Computed values

[r2SCAN] rhombohedral BaAu₄Sb₂ (R3̄m, no. 166), in the SrAu₄Sb₂ lattice: ⟨d_NN⟩ = 2.835 Å, average Ba-site bond length (14 nearest neighbors) = 3.562 Å
[MACE-MPA-0 (machine-learned potential)] Cr2Ir (Fd-3m): E_f = -0.10 eV/atom
[r2SCAN+D3(BJ)] monoclinic C₃₀H₁₈ (P2₁/c, no. 14), under an applied pressure of 4 GPa (remark: doubtful): hole effective mass (harmonic mean over directions) = 0.850 m0
[MN15] trigonal Ti₂SnPtS₈ (P3m1, no. 156), -2.4% isotropic strain within the (0001) plane: calculated minimum direct band gap = 2.765 eV